DFT results

Crystal	Space group	System	Functional	50% thermal conductivity accumulation frequency [cm^-1]	90% thermal conductivity accumulation frequency [cm^-1]
Ag2 P2 Th1	P3̄m1	600 K	r²SCAN	44	111
AlO(OH)	Pmn21	at 300 K	r²SCAN	207	412